transition-state theory on r2SCAN+rVV10 run on bare W(110), reaction Mo(PhEt)2 → C16H19Mo* + H* (by C-H scission; Mo(PhEt)2 = bis(ethylbenzene)molybdenum) at a full inhibitor layer of aniline (bound by aniline → C6H6N* + ½ H2; 2.7 per nm²), 1.48 nm² cell, gas at 10 Pa (remark: not checked against measurements; a structure isn't fully relaxed; with estimated vibrations) finished: log10 of the reaction probability per collision (250 °C) = -5.9
transition-state theory on optB88-vdW//r2SCAN+rVV10 run on clean TiN(100) surface, reaction MoCl5 → MoCl4* + Cl* at a full inhibitor layer of p-toluidine (bound by toluidine → C7H8N* + ½ H2; 5.6 per nm²), 1.78 nm² cell, gas at 10 Pa (remark: not checked against measurements; from a constrained structure, not a true saddle; the top may be a constrained point on the way into the layer; with estimated vibrations) finished: log10 of the reaction probability per collision (400 °C) = -52.5